Calculated properties

LAK + Landauer transport run on Mg at the Σ3 (112)[1-10] symmetric tilt grain boundary in fcc Rh, substituting for Rh, 2.83 solute atoms per nm² (remark: the same calculation in r2SCAN missed its lab check on pure metals' clean boundaries; may not be converged) finished: solute contribution to the specific grain boundary resistance = 0.115 fΩ m², resistance-area product = 0.463 fΩ m², average reflection probability R = 51.9 %, Landauer conductance divided by cross-sectional area = 1.122 ×10¹⁵ S/m²
PBEsol + Landauer transport run on N-decorated Σ17 (410)[001] symmetric tilt GB in face-centred cubic Cu, interstitial, 1.26 solute atoms/nm² (remark: the same calculation in r2SCAN missed its lab check on pure metals' clean boundaries; may not be converged) finished: solute contribution to the specific grain boundary resistance = 0.181 fΩ m², resistance-area product = 0.309 fΩ m², average reflection probability R = 26.0 %, Landauer conductance divided by cross-sectional area = 0.8425 ×10¹⁵ S/m²
r²SCAN + Landauer transport run on Mo_Al substitutional defect at the Σ3 (112)/[1-10] symmetric tilt GB in L1₂ Al3Sc, GB solute coverage = 1.22 atoms nm⁻² (remark: this method missed its lab check on pure metals' clean boundaries; may not be converged) finished: solute contribution to the specific grain boundary resistance = 0.040 fΩ m², resistance-area product = 1.82 fΩ m², average reflection probability R = 50.5 %, Landauer conductance divided by cross-sectional area = 0.2776 ×10¹⁵ S/m²
LAK + Landauer transport run on Si-containing Σ = 17 (530)[001] symmetrical tilt boundary in BCC W, interstitial, 3.42 solute atoms/nm² (remark: the same calculation in r2SCAN missed its lab check on pure metals' clean boundaries; the solute changed the boundary's structure; the functionals differ widely on the added resistance; may not be converged) finished: solute contribution to the specific grain boundary resistance = -0.13 fΩ m², resistance-area product = 1.64 fΩ m², average reflection probability R = 54.7 %, Landauer conductance divided by cross-sectional area = 0.3325 ×10¹⁵ S/m²